{"compound": "amorphous-phase Al2SiO5", "system": "reaction Si-O + HCl → Si-Cl + H-O of one molecule with one Si-O bond, at one 1.63 Å bond picked as typical, with the attacked Si bonded to 4 O, and the leaving O to 2 Si at an angle of 137° to the bond", "method": "transition-state theory on r2SCAN+rVV10", "remark": "not checked against measurements; a learned potential made the glass; other bonds change too; may be several orders of magnitude too high; the search is unsure in glasses with a metal; includes a lasting rearrangement of the glass; no tunnelling or back reaction", "log₁₀ of the pseudo-first-order rate constant per bond in s⁻¹, in equilibrium with gas at 1 bar and 25 °C": -26.6}
{"compound": "amorphous-phase HfSiO4", "system": "reaction Si-O + H2S → Si-SH + H-O of one molecule with one Si-O bond, at one 1.63 Å bond picked for a low transition state, with the attacked Si bonded to 4 O, and the leaving O to 1 Si and 1 Hf at an angle of 121° to the bond", "method": "transition-state theory on r2SCAN+rVV10", "remark": "not checked against measurements; a learned potential made the glass; other bonds change too; the search is unsure in glasses with a metal; the highest of 2 saddles; rough, as the saddle's unstable mode wasn't resolved; no tunnelling or back reaction", "log₁₀ of the pseudo-first-order rate constant per bond in s⁻¹, in equilibrium with gas at 1 bar and 400 °C": -3.5, "log₁₀ of the pseudo-first-order rate constant per bond in s⁻¹, in equilibrium with gas at 1 bar and 900 °C": 0.2}
{"compound": "hydrogenated amorphous silicon, with 10% H (modelled as H12Si108)", "system": "reaction Si-Si + CH3OH → Si-OCH3 + H-Si of one molecule with one Si-Si bond, at one 2.38 Å bond picked as typical, with the attacked Si bonded to 4 Si, and the leaving Si to 4 Si at angles of 96°, 110° and 131° to the bond", "method": "transition-state theory on r2SCAN+rVV10", "remark": "not checked against measurements; a learned potential made the glass; other bonds change too; some cells of the glass have a lower form; may be several orders of magnitude too high; the highest of 2 saddles; no tunnelling or back reaction", "log₁₀ of the pseudo-first-order rate constant per bond in s⁻¹, in equilibrium with gas at 1 bar and 25 °C": -42.4}